Simulation summary

We ran r²SCAN+rVV10 on monoclinic Fe$_4$SnSe$_3$S$_2$ (#15) and found that its magnetic moment is 0.0 μB/atom.
When orthorhombic MgAlGeN$_3$ (#33) is calculated with r²SCAN, the volume is 11 Å³/atom.